First-principles data

orthorhombic ScAlN2(110)/cubic Al(110) interface
functional: r²SCAN+rVV10
remark: carriers leaked into the film; an idealized interface; this method failed its lab check
clamped-ion inverse interface capacitance: -0.6 m²/F
EOT increase with ions held fixed: -0.2 Å

cubic ZrO2(110) (distorted by relaxation)/cubic RuAl(110) interface
functional: r²SCAN+rVV10
remark: an idealized interface; this method failed its lab check
clamped-ion inverse interface capacitance: -0.7 m²/F
EOT increase with ions held fixed: -0.3 Å